Calculated properties

an O vacancy with added N near the interface of amorphous Al2O3 on amorphous InGa3Zn2O8, 1.1 Å into the amorphous InGa3Zn2O8 from interface 1 by HSE06 (remark: one site in one model; the glass itself may hold the carrier; includes a wider rearrangement of the stack; this method missed its lab check) -> thermodynamic charge-state transition energy (+2/-1) measured from the valence band top of amorphous InGa3Zn2O8 2.15 eV
shorted Hf0.5Zr0.5O2-based FeCAP (Pca21 phase, (111) orientation) with Ir(111) electrodes, 8 cation planes thick, ordered alloy, fcc Ir strained to fit the film, abrupt single-domain model, polarization counted from cubic fluorite, at the interface that the polarization points away from by r²SCAN+rVV10 (remark: not checked against measurements) -> out-of-plane separation Δz between the film's outermost cations and the electrode's terminating plane 2.95 angstrom, electrode rumpling (first atomic layer) 0.16 angstrom, areal charge density σ of the nearer electrode half from Bader analysis 0.70 e/nm², average Bader charge of the film's outermost O atoms -1.21 e, height of the film's outermost O atom relative to its last cation plane 1.01 angstrom
Ir (Fm-3m), in biaxial tension in (111), equal strains in the plane, free along its normal by r2SCAN (remark: past the first instability in r2SCAN) -> Ir–Ir bond length (most elongated bond, biaxial strain ε = 8%) 2.935 angstrom, Ir–Ir bond length (most elongated bond, biaxial strain ε = 10%) 2.990 angstrom, Ir–Ir bond length (most elongated bond, biaxial strain ε = 12%) 3.044 angstrom, Ir–Ir bond length (most elongated bond, biaxial strain ε = 13%) 3.072 angstrom, Ir–Ir bond length (most elongated bond, biaxial strain ε = 14%) 3.098 angstrom, Ir–Ir bond length (most elongated bond, biaxial strain ε = 16%) 3.153 angstrom
gold (Fm-3m), exchange of a solute Ag atom with a neighboring Au vacancy, migration path of 2.92 Å, initial-to-final site vector (0, 0.5, 0.5) in crystal coordinates by PBEsol + a wind-force scattering model (remark: the same calculation in r2SCAN missed its lab check; the calculated sign isn't robust) -> K (= Z*_w·ρ, j ∥ jump direction, negative along the electron flow) -17 uOhm cm